Calculated properties

Calculations on AgInSe4Zn2 in I-42m with a fit to the RPA's screening (on r²SCAN's bands) yield a range-separation parameter of 1.19 Å⁻¹.

With PBEsol, we obtain for LaN2 in C2/c a logarithmic average phonon frequency ω_log of 21.7 meV, a London penetration depth λL in the clean limit of 47 nm, a superconducting coherence length in the clean limit of 809 nm and a λep⟨(ħω)²⟩ of 807 meV².

Calculations on NdPrSb2 in R-3m with PBEsol, Reuss's bound at 300 K yield a bulk modulus in the Reuss approximation at 300 K calculated with the PBEsol functional of 58.9 GPa.

Calculations on CsF3I2 in I4/mmm with r²SCAN+rVV10 yield a calculated VBM–CBM gap of 1.85 eV.

With r2SCAN, we obtain for Ba2GeTe4 in P21/m an E_form of -1.24 eV atom⁻¹.

Calculations on Br2KO4Sb3 in Amm2 with r2SCAN yield a total magnetic moment per atom of 0.00 Bohr magnetons per atom.

With r²SCAN+rVV10, we obtain for BrFGe in P21 a total magnetic moment per atom of 0.00 Bohr magnetons per atom.

Calculations on AlIO in Pmmn with r²SCAN+D4 yield a ρ of 4.88 g/cm³ and a decomposition energy (negative if stable) of 212 meV/atom.